* tetragonal SrCo2GeAs [I4mm]: r2SCAN meta-GGA mean atoms-in-molecules (AIM) basin volume for Sr 17.9 Å³, mean atoms-in-molecules (AIM) basin volume for Co 13.9 Å³, mean atoms-in-molecules (AIM) basin volume for Ge 20.9 Å³, mean atoms-in-molecules (AIM) basin volume for As 22.4 Å³
* tetragonal calcium iron phosphide CaFeP [P4/nmm]: r2SCAN+rVV10 mean atoms-in-molecules (AIM) basin volume for Ca 13.8 Å³, mean atoms-in-molecules (AIM) basin volume for Fe 12.6 Å³, mean atoms-in-molecules (AIM) basin volume for P 26.4 Å³
* monoclinic MnAl2I6Br2 [C2/m]: r2SCAN+U+rVV10 mean atoms-in-molecules (AIM) basin volume for Mn 13.7 Å³, mean atoms-in-molecules (AIM) basin volume for Al 6.4 Å³, mean atoms-in-molecules (AIM) basin volume for I 50.0 Å³, mean atoms-in-molecules (AIM) basin volume for Br 45.5 Å³
* tetragonal intermetallic NiRhIn2 [P4/mmm]: r2SCAN meta-GGA mean atoms-in-molecules (AIM) basin volume for Ni 13.9 Å³, mean atoms-in-molecules (AIM) basin volume for Rh 18.0 Å³, mean atoms-in-molecules (AIM) basin volume for In 15.7 Å³
* tetragonal intermetallic Y5PtCu4 [P4/mmm]: r2SCAN meta-GGA mean atoms-in-molecules (AIM) basin volume for Y 16.2 Å³, mean atoms-in-molecules (AIM) basin volume for Pt 28.7 Å³, mean atoms-in-molecules (AIM) basin volume for Cu 24.7 Å³
* orthorhombic intermetallic BaSrSn [Pnma]: r2SCAN meta-GGA mean atoms-in-molecules (AIM) basin volume for Ba 34.8 Å³, mean atoms-in-molecules (AIM) basin volume for Sr 24.2 Å³, mean atoms-in-molecules (AIM) basin volume for Sn 65.6 Å³
* rhombohedral potassium neptunium vanadium telluride K4Np3VTe8 [R-3m]: r2SCAN+rVV10 mean atoms-in-molecules (AIM) basin volume for K 22.4 Å³, mean atoms-in-molecules (AIM) basin volume for Np 23.5 Å³, mean atoms-in-molecules (AIM) basin volume for V 14.8 Å³, mean atoms-in-molecules (AIM) basin volume for Te 48.0 Å³
* monoclinic francium titanium telluride Fr3TiTe3 [C2/m]: r2SCAN+rVV10 mean atoms-in-molecules (AIM) basin volume for Fr 46.3 Å³, mean atoms-in-molecules (AIM) basin volume for Ti 13.8 Å³, mean atoms-in-molecules (AIM) basin volume for Te 57.0 Å³
* BaPdPtGe2 [I-4m2]: r2SCAN meta-GGA mean atoms-in-molecules (AIM) basin volume for Ba 26.3 Å³, mean atoms-in-molecules (AIM) basin volume for Pd 20.4 Å³, mean atoms-in-molecules (AIM) basin volume for Pt 24.1 Å³, mean atoms-in-molecules (AIM) basin volume for Ge 20.6 Å³
* FeAlF5 [Immm]: r2SCAN+U mean atoms-in-molecules (AIM) basin volume for Fe 10.2 Å³, mean atoms-in-molecules (AIM) basin volume for Al 3.0 Å³, mean atoms-in-molecules (AIM) basin volume for F 13.9 Å³
* Nb2Pd9Zn [P4/mmm]: r2SCAN meta-GGA mean atoms-in-molecules (AIM) basin volume for Nb 12.7 Å³, mean atoms-in-molecules (AIM) basin volume for Pd 15.9 Å³, mean atoms-in-molecules (AIM) basin volume for Zn 11.8 Å³
* SrMg4Pt2 [P42/mnm]: r2SCAN meta-GGA mean atoms-in-molecules (AIM) basin volume for Sr 19.6 Å³, mean atoms-in-molecules (AIM) basin volume for Mg 7.9 Å³, mean atoms-in-molecules (AIM) basin volume for Pt 49.1 Å³
* orthorhombic intermetallic TiTa2Rh5 [Pbam]: r2SCAN meta-GGA mean atoms-in-molecules (AIM) basin volume for Ti 8.8 Å³, mean atoms-in-molecules (AIM) basin volume for Ta 12.8 Å³, mean atoms-in-molecules (AIM) basin volume for Rh 17.0 Å³
* tetragonal barium zinc gallium germanide Ba2Zn3Ga4Ge [P-4m2]: r2SCAN meta-GGA mean atoms-in-molecules (AIM) basin volume for Ba 26.0 Å³, mean atoms-in-molecules (AIM) basin volume for Zn 19.3 Å³, mean atoms-in-molecules (AIM) basin volume for Ga 21.6 Å³, mean atoms-in-molecules (AIM) basin volume for Ge 23.7 Å³
* monoclinic BaFePoO6 [C2]: r2SCAN+U mean atoms-in-molecules (AIM) basin volume for Ba 26.0 Å³, mean atoms-in-molecules (AIM) basin volume for Fe 7.1 Å³, mean atoms-in-molecules (AIM) basin volume for Po 12.2 Å³, mean atoms-in-molecules (AIM) basin volume for O 16.0 Å³
* monoclinic intermetallic PtAg2Ga8 [C2/m]: r2SCAN meta-GGA mean atoms-in-molecules (AIM) basin volume for Pt 23.3 Å³, mean atoms-in-molecules (AIM) basin volume for Ag 19.9 Å³, mean atoms-in-molecules (AIM) basin volume for Ga 16.7 Å³
* tetragonal intermetallic Ba2PtAu3Ga4 [P-4m2]: r2SCAN meta-GGA mean atoms-in-molecules (AIM) basin volume for Ba 25.1 Å³, mean atoms-in-molecules (AIM) basin volume for Pt 25.4 Å³, mean atoms-in-molecules (AIM) basin volume for Au 26.9 Å³, mean atoms-in-molecules (AIM) basin volume for Ga 16.8 Å³
* tetragonal Sc3SiN [P4/mbm]: r2SCAN meta-GGA mean atoms-in-molecules (AIM) basin volume for Sc 11.4 Å³, mean atoms-in-molecules (AIM) basin volume for Si 33.4 Å³, mean atoms-in-molecules (AIM) basin volume for N 14.1 Å³
* NaAuS [Ccce]: r2SCAN meta-GGA mean atoms-in-molecules (AIM) basin volume for Na 9.7 Å³, mean atoms-in-molecules (AIM) basin volume for Au 29.0 Å³, mean atoms-in-molecules (AIM) basin volume for S 30.3 Å³
* orthorhombic intermetallic YPd [Pnma]: r2SCAN meta-GGA mean atoms-in-molecules (AIM) basin volume for Y 16.3 Å³, mean atoms-in-molecules (AIM) basin volume for Pd 28.2 Å³
* tetragonal intermetallic V3W4Cr [P4/mmm]: r2SCAN meta-GGA mean atoms-in-molecules (AIM) basin volume for V 10.0 Å³, mean atoms-in-molecules (AIM) basin volume for W 18.2 Å³, mean atoms-in-molecules (AIM) basin volume for Cr 11.0 Å³
* hexagonal Ag8Cr3O12I2 [P63/m]: r2SCAN meta-GGA mean atoms-in-molecules (AIM) basin volume for Ag 17.8 Å³, mean atoms-in-molecules (AIM) basin volume for Cr 7.2 Å³, mean atoms-in-molecules (AIM) basin volume for I 32.7 Å³, mean atoms-in-molecules (AIM) basin volume for O 13.5 Å³
* orthorhombic sodium palladium bromide Na2PdBr5 [Cmcm]: r2SCAN+rVV10 mean atoms-in-molecules (AIM) basin volume for Na 9.5 Å³, mean atoms-in-molecules (AIM) basin volume for Pd 15.7 Å³, mean atoms-in-molecules (AIM) basin volume for Br 37.7 Å³
* K4Fe3F12 [C2/m]: r2SCAN+U mean atoms-in-molecules (AIM) basin volume for K 18.0 Å³, mean atoms-in-molecules (AIM) basin volume for Fe 8.0 Å³, mean atoms-in-molecules (AIM) basin volume for F 14.2 Å³
* trigonal copper iron chromium oxide Cu2FeCrO4 [P-3m1]: r2SCAN+U mean atoms-in-molecules (AIM) basin volume for Cu 14.5 Å³, mean atoms-in-molecules (AIM) basin volume for Fe 7.5 Å³, mean atoms-in-molecules (AIM) basin volume for Cr 7.8 Å³, mean atoms-in-molecules (AIM) basin volume for O 11.3 Å³
* zinc-blende ZnS: r2SCAN meta-GGA mean atoms-in-molecules (AIM) basin volume for Zn 13.1 Å³, mean atoms-in-molecules (AIM) basin volume for S 26.0 Å³
* tetragonal Tl5Po2Cl [I4/mcm]: r2SCAN+rVV10 mean atoms-in-molecules (AIM) basin volume for Tl 30.5 Å³, mean atoms-in-molecules (AIM) basin volume for Po 39.9 Å³, mean atoms-in-molecules (AIM) basin volume for Cl 32.0 Å³
* ω-Zr [P6/mmm]: r2SCAN meta-GGA mean atoms-in-molecules (AIM) basin volume for Zr 23.1 Å³
* V4Cr2Al3C3 [C2/c]: r2SCAN meta-GGA mean atoms-in-molecules (AIM) basin volume for V 10.0 Å³, mean atoms-in-molecules (AIM) basin volume for Cr 11.3 Å³, mean atoms-in-molecules (AIM) basin volume for Al 15.7 Å³, mean atoms-in-molecules (AIM) basin volume for C 10.1 Å³
* Sr2IrPtN [P4/mmm]: r2SCAN meta-GGA mean atoms-in-molecules (AIM) basin volume for Sr 17.8 Å³, mean atoms-in-molecules (AIM) basin volume for Ir 25.4 Å³, mean atoms-in-molecules (AIM) basin volume for Pt 34.6 Å³, mean atoms-in-molecules (AIM) basin volume for N 12.0 Å³
* monoclinic C14H11NO3 [P21]: r2SCAN+rVV10 mean atoms-in-molecules (AIM) basin volume for C 10.9 Å³, mean atoms-in-molecules (AIM) basin volume for H 6.6 Å³, mean atoms-in-molecules (AIM) basin volume for O 14.8 Å³, mean atoms-in-molecules (AIM) basin volume for N 6.5 Å³
* C10H8ClN3O4 [P21]: r2SCAN+rVV10 mean atoms-in-molecules (AIM) basin volume for C 9.5 Å³, mean atoms-in-molecules (AIM) basin volume for H 4.6 Å³, mean atoms-in-molecules (AIM) basin volume for O 16.8 Å³, mean atoms-in-molecules (AIM) basin volume for N 11.7 Å³, mean atoms-in-molecules (AIM) basin volume for Cl 28.3 Å³